Computed values

Task: estimate the r2SCAN meta-GGA result for Si migration by the vacancy mechanism in RuSi (Pm-3m) (self-diffusion).
Answer: relaxation volume (in the lowest state) -6.2 Å³ and relaxation volume (at the transition state) 0.5 Å³

Task: estimate the r2SCAN meta-GGA result for the point defect Pb_Zn in zinc-blende ZnS (global-minimum configuration found for each charge state) (remark: not checked against measurements).
Answer: relaxation volume (charge +1, Fermi level at the valence band top) 22.9 Å³, relaxation volume (charge +1, Fermi level at the conduction band bottom) 32.2 Å³, slope of the formation energy with tensile biaxial strain in the (001) plane (charge +1, Fermi level at the valence band top) -90 meV/% and slope of the formation energy with tensile strain under uniaxial stress along [110] (charge +1, Fermi level at the valence band top) -46 meV/%

Q: What does r2SCAN meta-GGA give for Ti_Hf-N_O in HfZrO₄ (Pc) (chemically ordered alloy, most stable configuration at every charge state) (remark: not checked against measurements)?
A: The relaxation volume (charge -1, Fermi level at the valence band top) is -1.1 Å³, the relaxation volume (charge -1, Fermi level at the conduction band bottom) is -3.2 Å³, the slope of the formation energy with tensile biaxial strain in the (001) plane (charge -1, Fermi level at the valence band top) is 39 meV/% and the slope of the formation energy with tensile strain under uniaxial stress along [100] (charge -1, Fermi level at the valence band top) is 23 meV/%.

Q: What does r2SCAN meta-GGA give for Mg on Ga's site next to a vacancy of As in zinc-blende GaAs (F-43m) (in its lowest form at each charge)?
A: The relaxation volume (charge -1, Fermi level at the valence band top) is -17.1 Å³, the relaxation volume (charge -1, Fermi level at the conduction band bottom) is -34.8 Å³, the slope of the formation energy with tensile biaxial strain in the (001) plane (charge -1, Fermi level at the valence band top, minimum over orientations) is 60 meV/%, the slope of the formation energy with tensile biaxial strain in the (001) plane (charge -1, Fermi level at the valence band top, maximum over orientations) is 146 meV/%, the slope of the formation energy with tensile strain under uniaxial stress along [110] (charge -1, Fermi level at the valence band top, minimum over orientations) is 2 meV/% and the slope of the formation energy with tensile strain under uniaxial stress along [110] (charge -1, Fermi level at the valence band top, maximum over orientations) is 84 meV/%.

Task: estimate the r2SCAN meta-GGA result for one added atom of phosphorus in RhSi (Pnma) (Si-site kick-out, with the displaced Si kept in the cell) (remark: may depend on the cell's size; probably only metastable against splitting into two defects).
Answer: relaxation volume (192-site supercell) 14.9 Å³, distance from the defect atom to the nearest Rh atom 2.32 Å and Bader charge of the P defect atom -0.13 e

Task: estimate the HSE06 hybrid DFT result for the point defect Gaᵢ in alpha-quartz GeO₂ (P3₁21) (most stable configuration on the diffusion path) (remark: a rival form or path lies close; not checked against measurements).
Answer: relaxation volume (charge +3, Fermi level at the valence band top) -1.5 Å³ and relaxation volume (charge +3, Fermi level at the conduction band bottom) 25.4 Å³

Q: What does DD-r2SCAN give for O_C-Be_C in cubic diamond (C) (global-minimum configuration found for each charge state)?
A: The relaxation volume (charge -1, Fermi level at the valence band top) is 5.6 Å³, the relaxation volume (charge -1, Fermi level at the conduction band bottom) is 4.7 Å³, the slope of the formation energy with tensile biaxial strain in the (001) plane (charge -1, Fermi level at the valence band top, minimum over orientations) is -325 meV/%, the slope of the formation energy with tensile biaxial strain in the (001) plane (charge -1, Fermi level at the valence band top, maximum over orientations) is -223 meV/%, the slope of the formation energy with tensile strain under uniaxial stress along [110] (charge -1, Fermi level at the valence band top, minimum over orientations) is -256 meV/% and the slope of the formation energy with tensile strain under uniaxial stress along [110] (charge -1, Fermi level at the valence band top, maximum over orientations) is -65 meV/%.

Q: What does HSE06 hybrid DFT give for the point defect Heᵢ in zircon (ZrSiO₄) (most stable configuration on the diffusion path) (remark: not checked against measurements)?
A: The relaxation volume (charge 0) is 2.6 Å³.

Task: estimate the HSE06 hybrid DFT result for Ir on Ge's site in diamond-cubic Ge (Fd-3m) (in its lowest form at each charge).
Answer: relaxation volume (charge +1, Fermi level at the valence band top) -3.4 Å³, relaxation volume (charge +1, Fermi level at the conduction band bottom) 4.7 Å³, slope of the formation energy with tensile biaxial strain in the (001) plane (charge +1, Fermi level at the valence band top) 20 meV/% and slope of the formation energy with tensile strain under uniaxial stress along [110] (charge +1, Fermi level at the valence band top) 10 meV/%

Task: estimate the DD-r2SCAN result for Mn_Ga-Be_Ga in α-GaN (global-minimum configuration found for each charge state) (remark: not checked against measurements).
Answer: relaxation volume (charge -1, Fermi level at the valence band top) -5.0 Å³, relaxation volume (charge -1, Fermi level at the conduction band bottom) -11.0 Å³, slope of the formation energy with tensile biaxial strain in the (001) plane (charge -1, Fermi level at the valence band top) 76 meV/%, slope of the formation energy with tensile strain under uniaxial stress along [100] (charge -1, Fermi level at the valence band top, minimum over orientations) 23 meV/% and slope of the formation energy with tensile strain under uniaxial stress along [100] (charge -1, Fermi level at the valence band top, maximum over orientations) 31 meV/%

Task: estimate the r2SCAN meta-GGA result for the bound O–vacancy pair, with the vacancy on the Ta site, in TiTaN₂ (I4₁/amd) (O, neighbours 1×Ti, 2×Ta, 3×N, a single Ti atom hopped from its own site to an Ta site) (remark: the real crystal is probably full of vacancies, unlike this ideal one; rough, from a coarse k-mesh).
Answer: relaxation volume 2.8 Å³

Task: estimate the DD-r2SCAN result for Oᵢ-Sc_Si in 4H-SiC (P6₃mc) (global-minimum configuration found for each charge state) (remark: the spin is unsure; not checked against measurements).
Answer: relaxation volume (charge +1, Fermi level at the valence band top) 17.8 Å³, relaxation volume (charge +1, Fermi level at the conduction band bottom) 18.2 Å³, slope of the formation energy with tensile biaxial strain in the (001) plane (charge +1, Fermi level at the valence band top) -704 meV/%, slope of the formation energy with tensile strain under uniaxial stress along [100] (charge +1, Fermi level at the valence band top, minimum over orientations) -333 meV/% and slope of the formation energy with tensile strain under uniaxial stress along [100] (charge +1, Fermi level at the valence band top, maximum over orientations) -182 meV/%